DFT results

| compound | space group | system | functional | remark | result | experimental value |
|---|---|---|---|---|---|---|
| ZrTiV2Si8 | C222 | - | AM05 | - | E_form -0.62 eV per atom | - |
| ZrHf | P-6m2 | neutral zirconium vacancy, 36-atom supercell, Hf-rich conditions | DFT-PBE | - | formation energy E_f 2.11 eV | - |
| CuNaSe | P4/nmm | neutral selenium vacancy, pure-element reservoirs, 24-atom supercell | PET-MAD-S 1.6 (machine-learned potential) | - | formation energy E_f 2.97 eV | - |
| TaAlCSi | R3m | (11-20) face, thickness t = 4.5 Å | DFT-r2SCAN | - | density of states within about 0.2 eV of the Fermi energy 0.401 states/eV per atom | - |
| SnTiHf2O8 | P2 | - | MACE-MPA-0+D3(BJ) (machine-learned potential) | - | transverse sound velocity vt of the polycrystalline aggregate 2.620 km/s; Debye temperature from elastic constants 370.6 K | - |
| MoSi3C4 | P3m1 | neutral silicon-on-molybdenum antisite, 32-atom supercell | LAK | - | density of states within about 0.4 eV of the Fermi energy 0.204 states/eV per atom | - |
| Sn3S2Se4 | Cm | - | MACE-MPA-0+D3(BJ) (machine-learned potential) | without LO-TO splitting | maximum zone-center phonon frequency (no LO-TO splitting) 290 cm⁻¹ | - |
| AgAu | R-3m | (11-20) face, thickness t = 7.3 Å | PBE+rVV10L | - | vacuum work function 4.63 eV | - |
| α-quartz germanium(IV) oxide | P3121 | - | DFT-PBEsol | - | E_form -1.61 eV per atom | formation enthalpy -131.7 kcal/mol, or -1.904 eV/atom (quartz type) |
| Pb2SSe | C2/m | (010) face, thickness t = 4.2 Å | DFT (LDA) | - | valence band maximum below the vacuum level 5.00 eV | - |
| WVN2 | P-3m1 | (10-10) surface, 7.3 Å film | DFT-PBE | - | specific surface energy 2.16 J/m² | - |
| AlGa4As5 | I-4 | (100) face, thickness t = 18.0 Å | PET-OMat-S (machine-learned potential) | - | specific surface energy 0.86 J/m² | - |